DFT results

DD-PBE0 gives NaORb [F$\bar{4}$3m, #216] a threshold energy for strong absorption (10 per micrometer) of 4.342 eV, a reflectivity R(λ = 589 nm) of 6.885 %, an index of refraction n for 589 nm light of 1.712, an imaginary part of the refractive index at 589 nm of 0.000, an index of refraction n for 193 nm light of 1.784 and an imaginary part of the refractive index at 193 nm of 0.762. B1WC predicts that As$_{2}$Li$_{2}$PbSr [P$\bar{3}$m1, #164] (at the lattice parameters of Li$_{2}$SrPbSb$_{2}$) has a threshold energy for strong absorption (10 per micrometer) of 1.527 eV, a reflectivity R(λ = 589 nm) of 51.58 %, an index of refraction n for 589 nm light of 5.388, an imaginary part of the refractive index at 589 nm of 1.923, an index of refraction n for 193 nm light of 1.238 and an imaginary part of the refractive index at 193 nm of 1.692. DFT (r2SCAN) predicts that MgCd3O4 [I4/mmm] has a threshold energy for strong absorption (10 per micrometer) of 2.632 eV, a reflectivity R(λ = 589 nm) of 18.13 %, an index of refraction n for 589 nm light of 2.453, an imaginary part of the refractive index at 589 nm of 0.247, an index of refraction n for 193 nm light of 1.872 and an imaginary part of the refractive index at 193 nm of 0.837. hybrid DFT (HSE06) predicts that GaBiTe2 [R-3m] has a threshold energy for strong absorption (10 per micrometer) of 0.794 eV, a reflectivity R(λ = 589 nm) of 66.97 %, an index of refraction n for 589 nm light of 3.680, an imaginary part of the refractive index at 589 nm of 4.760, an index of refraction n for 193 nm light of 1.400 and an imaginary part of the refractive index at 193 nm of 1.357. hybrid DFT (HSE06) predicts that BaHfIrAl [F-43m] has a threshold energy for strong absorption (10 per micrometer) of 1.252 eV, a reflectivity R(λ = 589 nm) of 56.59 %, an index of refraction n for 589 nm light of 4.805 and an imaginary part of the refractive index at 589 nm of 3.252. r2SCAN+D3(BJ) predicts that Na$_{2}$OPbTe [P4/mmm, #123] has a threshold energy for strong absorption (10 per micrometer) of 1.025 eV, a reflectivity R(λ = 589 nm) of 37.31 %, an index of refraction n for 589 nm light of 3.799, an imaginary part of the refractive index at 589 nm of 1.099, an index of refraction n for 193 nm light of 1.619 and an imaginary part of the refractive index at 193 nm of 1.327. B1WC predicts that Mg4CdZnO6 [P-3m1] has a threshold energy for strong absorption (10 per micrometer) of 4.673 eV, a reflectivity R(λ = 589 nm) of 8.795 %, an index of refraction n for 589 nm light of 1.843, an imaginary part of the refractive index at 589 nm of 0.000, an index of refraction n for 193 nm light of 1.990 and an imaginary part of the refractive index at 193 nm of 0.410. mBJ predicts that RbInF2Cl2 [P4/mmm] has a threshold energy for strong absorption (10 per micrometer) of 7.174 eV, a reflectivity R(λ = 589 nm) of 3.705 %, an index of refraction n for 589 nm light of 1.477, an imaginary part of the refractive index at 589 nm of 0.000, an index of refraction n for 193 nm light of 1.700 and an imaginary part of the refractive index at 193 nm of 0.058. DFT (r2SCAN) predicts that Lu$_{2}$O$_{5}$Sr$_{3}$Te [P4/mmm, #123] has a threshold energy for strong absorption (10 per micrometer) of 4.062 eV, a reflectivity R(λ = 589 nm) of 14.76 %, an index of refraction n for 589 nm light of 2.248, an imaginary part of the refractive index at 589 nm of 0.000, an index of refraction n for 193 nm light of 2.241 and an imaginary part of the refractive index at 193 nm of 1.596. MVS gives KORb [F$\bar{4}$3m, #216] a threshold energy for strong absorption (10 per micrometer) of 3.419 eV, a reflectivity R(λ = 589 nm) of 9.067 %, an index of refraction n for 589 nm light of 1.862, an imaginary part of the refractive index at 589 nm of 0.000, an index of refraction n for 193 nm light of 1.995 and an imaginary part of the refractive index at 193 nm of 0.619. DFT (r2SCAN) predicts that MgSe$_{3}$Sr$_{2}$ [Immm, #71] has a threshold energy for strong absorption (10 per micrometer) of 3.645 eV, a reflectivity R(λ = 589 nm) of 17.92 %, an index of refraction n for 589 nm light of 2.468, an imaginary part of the refractive index at 589 nm of 0.000, an index of refraction n for 193 nm light of 2.460 and an imaginary part of the refractive index at 193 nm of 1.806. B1WC predicts that Cs$_{2}$K$_{2}$SSe [P4mm, #99] has a threshold energy for strong absorption (10 per micrometer) of 3.646 eV, a reflectivity R(λ = 589 nm) of 11.68 %, an index of refraction n for 589 nm light of 2.038, an imaginary part of the refractive index at 589 nm of 0.000, an index of refraction n for 193 nm light of 1.564 and an imaginary part of the refractive index at 193 nm of 1.187. B3PW91 gives F$_{6}$Li$_{2}$Ti [Fm$\bar{3}$m, #225] a threshold energy for strong absorption (10 per micrometer) of 7.537 eV, a reflectivity R(λ = 589 nm) of 3.980 %, an index of refraction n for 589 nm light of 1.498, an imaginary part of the refractive index at 589 nm of 0.000, an index of refraction n for 193 nm light of 1.721 and an imaginary part of the refractive index at 193 nm of 0.000.